DFT results

[r2SCAN] ScAu6Zn6 [Immm]: per-atom electron population of the occupied Sc(3d) states = 1.9, band center ε_3d − E_F of occupied Sc states = -2.48 eV, per-atom electron population of the occupied Au(5d) states = 9.8, band center ε_5d − E_F of occupied Au states = -4.92 eV, per-atom electron population of the occupied Zn(3d) states = 10, band center ε_3d − E_F of occupied Zn states = -7.87 eV
[r2SCAN] Sr₃LaV₃O₁₂ [Cm]: per-atom electron population of the occupied La(5d) states = 1.1, La 5d-band center vs. VBM (occupied states) = -2.59 eV, per-atom electron population of the occupied La(4f) states = 0.2, La 4f-band center vs. VBM (occupied states) = -1.69 eV, per-atom electron population of the occupied V(3d) states = 3.0, V 3d-band center vs. VBM (occupied states) = -2.89 eV
[r2SCAN] PbCuScSe₃ [Cmcm]: per-atom electron population of the occupied Se(4p) states = 4.8, Se 4p-band center vs. VBM (occupied states) = -3.02 eV
[r2SCAN] SrRh₆As₄ [P6̄m2]: per-atom electron population of the occupied Rh(4d) states = 8.3, band center ε_4d − E_F of occupied Rh states = -2.89 eV, per-atom electron population of the occupied As(4s) states = 1.6, band center ε_4s − E_F of occupied As states = -12.36 eV, per-atom electron population of the occupied As(4p) states = 3.5, band center ε_4p − E_F of occupied As states = -4.92 eV